Compound  Symmetry  Method  E<sub>f</sub> [eV/atom]  expt.
Te<sub>4</sub>Ti  P4/mcc  r2SCAN+rVV10  -0.47  -
ordered Mg<sub>0.75</sub>Zn<sub>0.25</sub>O  I4/mmm  r2SCAN meta-GGA  -2.62  -
2H-niobium disulfide  P6<sub>3</sub>/mmc  r2SCAN meta-GGA  -1.22  NbS2 (phase not stated): formation enthalpy -356 kJ/mol, or -1.23 eV/atom (298.15 K)
In<sub>14</sub>LiS<sub>16</sub>SbSe<sub>16</sub>Sr<sub>8</sub>  Pm  HSEsol  -1.15  -
Ge<sub>4</sub>Pd<sub>9</sub>Rb<sub>3</sub>Si<sub>2</sub>  Imma  r2SCAN meta-GGA  -0.46  -
Al<sub>2</sub>CLiV<sub>2</sub>  P6<sub>3</sub>/mmc  r2SCAN+rVV10  -0.36  -
CaSiTeO6  P312  r2SCAN+rVV10  -2.37  -
Cu<sub>16</sub>Cd<sub>7</sub>InCmSn<sub>7</sub>Te<sub>24</sub>S<sub>8</sub>  P1  r2SCAN+rVV10  -0.33  -
ordered Mg<sub>0.5</sub>Hg<sub>0.5</sub>Ge<sub>0.5</sub>Si<sub>0.5</sub>As<sub>0.5</sub>P<sub>1.5</sub>  P1  r2SCAN+rVV10  -0.24  -
AlHf<sub>4</sub>N<sub>8</sub>Ta<sub>2</sub>  I4/mmm  r2SCAN meta-GGA  -1.61  -
MoN<sub>2</sub>Sc  P6<sub>3</sub>/mmc  r2SCAN meta-GGA  -1.24  -
KSe<sub>2</sub>Ta  P6<sub>3</sub>/mmc  r2SCAN+rVV10  -1.09  -
Ca<sub>5</sub>Pd<sub>2</sub>  C2/c  r2SCAN meta-GGA  -0.48  -
wurtzite-derived Mg<sub>2</sub>N<sub>3</sub>Sb  -  r2SCANh  -0.53  -
Ag<sub>4</sub>AsAu<sub>4</sub>  I4/mmm  r2SCAN meta-GGA  0.02  -
AlB<sub>4</sub>Ta  P6/mmm  r2SCAN meta-GGA  -0.38  -
Fe2Ti2TeSe  P-4m2  r2SCAN+rVV10  -0.44  -
H<sub>3</sub>NO<sub>7</sub>P<sub>2</sub>Si  P3  r2SCAN+rVV10  -1.96  -
C<sub>7</sub>Ti<sub>8</sub>  Fm-3m  r2SCAN meta-GGA  -0.95  -
Au<sub>4</sub>Pd<sub>3</sub>Th  P4mm  r2SCAN meta-GGA  -0.48  -
CmGa<sub>15</sub>As<sub>16</sub>  I-43m  r2SCAN meta-GGA  -0.45  -
ordered In<sub>0.5</sub>GaAl<sub>0.5</sub>O<sub>3</sub>  Pna2<sub>1</sub>  r2SCAN+rVV10  -2.35  -
Be<sub>11</sub>RhSe<sub>12</sub>  C2  r2SCANh  -0.58  -
ThPd5Ga2  I4/mmm  r2SCAN meta-GGA  -0.78  -
Ni<sub>3</sub>Si<sub>4</sub>Ta<sub>16</sub>  P422  r2SCAN meta-GGA  -0.33  -
Ga<sub>4</sub>Mn  Im-3m  r2SCAN meta-GGA  -0.14  -
Ir2MnSi  I4/mmm  r2SCAN meta-GGA  -0.54  -
Ca<sub>7</sub>Cl<sub>2</sub>H<sub>12</sub>  P-6  r2SCAN meta-GGA  -0.98  -
Ag<sub>2</sub>Se<sub>4</sub>W  I-42m  r2SCAN meta-GGA  -0.28  -
wolframite-type nickel molybdate  P2/c  r2SCAN meta-GGA  -1.84  NiMoO4 (C2/m): formation enthalpy -251.3 kcal/mol (298 K)
CoO<sub>4</sub>V  Cmcm  r2SCAN meta-GGA  -1.98  -
O<sub>2</sub>SbSc  R-3m  r2SCAN meta-GGA  -2.52  -